Simulation summary

1. Ta3Nb4 (I4/mmm), -2.4% biaxial strain in the (001) plane: DFT (PBEsol) volume 17 Å³/atom
2. Sc2InYN4 (No. 65): DFT (PBEsol) bulk modulus 191 GPa
3. ZrRh2 (No. 194): SevenNet-0 (machine-learned potential) formation energy -0.8 eV/atom
4. Fr2ZnF4 (No. 139): r2SCAN meta-GGA lowest optical phonon at the zone centre (negative if imaginary) 49.16 cm⁻¹, mean electronic relative permittivity 2.582, long-wavelength refractive index (mean over directions) 1.607, birefringence (extraordinary less ordinary index) -0.007
5. Na2CdCl4 (Cmmm): r2SCANh theoretical band gap 5.4 eV
6. Al3Zn2Sn (P4/mmm): HSE06 hybrid DFT volume 18 Å³/atom
7. CdZn3O4 (No. 160): r2SCAN meta-GGA (remark: without LO-TO splitting) highest zone-center phonon 586 cm-1
8. HfAuMg2 (F-43m): r2SCAN meta-GGA density of states within about 0.2 eV of the Fermi level 0.439 states/eV per atom
9. TaNb3S8 (No. 12): GFN1-xTB (tight binding) bulk modulus 80 GPa
10. HfCoNiSi3 (R3m), at 8 GPa: DFT (PBEsol) density of states within about 0.2 eV of the Fermi level 0.348 states/eV per atom
11. TiZn2Ge (No. 123): DFT (PBEsol) volume 14 Å³/atom
12. Zn2GaAl3O8 (No. 166), +1.2% biaxial strain in the (0001) plane: r2SCAN meta-GGA theoretical band gap 4.2 eV
13. MnGaAl2 (No. 139): RPA@PBEsol (remark: doubtful: it includes the strain energy of another functional's geometry) formation energy -0.2 eV/atom
14. LuNbO4 (P21/c): r2SCAN+D3(BJ)-ATM lowest optical phonon at the zone centre (negative if imaginary) -131.2 cm⁻¹, mean electronic relative permittivity 5.093, long-wavelength refractive index (mean over directions) 2.257
15. In5GaP6 (P-4m2): r2SCAN meta-GGA (remark: doubtful) mean lattice thermal conductivity at 300 K 36.92 W/(m K), lattice thermal conductivity along the c axis at 300 K 29.79 W/(m K), mean lattice thermal conductivity at 300 K with a single isotope of each element 37.40 W/(m K)
16. CaMgRh2N2 (No. 123): DFT (PBEsol) volume 14 Å³/atom
17. In3Al5P6Bi2 (No. 160): PET-MAD-S 1.6 (machine-learned potential) bulk modulus 63 GPa
18. Cd2AlPN4 (Pmn21): DFT (PBEsol) theoretical smallest direct gap 1.144 eV
19. RbLi2Sb (No. 166): DFT (PBEsol) (remark: without LO-TO splitting) highest zone-center phonon 387 cm-1
20. YGe3 (Cmcm), -2% uniaxial strain along [010]: r2SCAN meta-GGA (remark: without LO-TO splitting) highest zone-center phonon 267 cm-1
21. Ba2Pt2ZnCd (No. 12): r2SCAN meta-GGA density of states within about 0.4 eV of the Fermi level 0.431 states/eV per atom, highest zone-centre vibration of the computed cell 177.6 cm⁻¹, energy of mixing from BaPtZn and BaPtCd in the P63/mmc structure -0.820 meV/atom
22. AgZn2AlS4 (No. 121): r2SCAN meta-GGA volume 20 Å³/atom
23. HfPdZn2 (F-43m): WC density of states within about 0.2 eV of the Fermi level 0.389 states/eV per atom, mean Fermi velocity 4.888 10⁵ m/s
24. Lu3NbO7 (No. 63): HSE06 hybrid DFT (remark: doubtful) electron effective mass 1.87 m_e
25. BaSrZn4In2Ga2 (Amm2): r2SCAN+rVV10+SOC volume 23 Å³/atom
26. Li5NBr2 (No. 71), +2.25% shear strain between [010] and [100]: r2SCAN meta-GGA (remark: without LO-TO splitting) highest zone-center phonon 654 cm-1
27. Al6P5As (No. 115), -1.6% uniaxial strain along [001]: r2SCAN meta-GGA (remark: without LO-TO splitting) highest zone-center phonon 484 cm-1
28. RbF2 (No. 139): HSE06 hybrid DFT (remark: without LO-TO splitting) highest zone-center phonon 430 cm-1
29. PdNiIn2 (No. 225): HISS+SOC density of states within about 0.2 eV of the Fermi level 0.270 states/eV per atom, mean Fermi velocity 12.78 10⁵ m/s
30. BaSrSb2As2 (No. 6): r2SCAN meta-GGA volume 31 Å³/atom
31. WTiRuNi (Pmmm): r2SCAN meta-GGA volume 14 Å³/atom
32. FeRuRhGe (F-43m): MS-PBEl formation energy -0.3 eV/atom